Simulation summary

amorphous Si3N4 with NH2 and NH (rearranged configuration), one impact of a neutral 25 eV Ne atom, incident along the normal, aimed at a point 0.1 Å from the highest Si atom, on a line that passes 0.60 Å from H 0.7 Å above the top and 0.66 Å from N at the top, slab at 0 K
functional: r²SCAN molecular dynamics
remark: not checked against measurements; one trajectory, not a mean; a learned potential made the glass
kinetic energy of the reflected neon atom: 4.08 eV
fraction of incident energy retained by the reflected Ne: 16.3 %
off-normal exit angle of the reflected Ne projectile: 64 degrees
scattering angle of reflected Ne relative to the incident direction: 116 degrees
kinetic energy of the H ejected from the front: 0.91 eV
exit angle of the H ejected from the front (from the normal): 14 degrees